First-principles data

RhSbAs (space group P2<sub>1</sub>/c) / r²SCAN, of the electrons alone, at long wavelengths / n 5.093 / optical birefringence 0.551
CeP<sub>2</sub>O<sub>7</sub> (space group Pca2<sub>1</sub>) / r²SCAN, of the electrons alone, at long wavelengths / n 1.834 / optical birefringence 0.021
Cs2NaGaP2 (space group Ibam) / r²SCAN, of the electrons alone / n 2.462
CuLi₄O₅Sb (space group C2/m) / r²SCAN, of the electrons alone, at long wavelengths / n 1.910 / optical birefringence 0.076
Li<sub>2</sub>ZnAl<sub>2</sub>O<sub>5</sub> (space group P2<sub>1</sub>) / r²SCAN, of the electrons alone, at long wavelengths / n 1.705 / optical birefringence 0.029
ZrAuIn (space group F-43m) / r²SCAN, of the electrons alone / n 4.553 / optical birefringence 0.000
Li2MgBr4 (space group Pc) / r²SCAN, of the electrons alone, at long wavelengths / n 1.635 / optical birefringence 0.013
CsWO2F3 (space group Ima2) / r²SCAN, of the electrons alone, at long wavelengths / n 1.568 / optical birefringence 0.109
PtSiS (space group P2<sub>1</sub>3) / r²SCAN, of the electrons alone / n 3.776 / optical birefringence 0.000
Pb<sub>2</sub>OClF (space group Cmme) / r²SCAN, of the electrons alone, at long wavelengths / n 2.101 / optical birefringence 0.084
PbHfF6 (space group R-3) / r²SCAN, of the electrons alone, at long wavelengths / n 1.470 / optical birefringence 0.006
VSbO4 (space group C2/c) / r²SCAN, of the electrons alone, at long wavelengths / n 2.335 / optical birefringence 0.435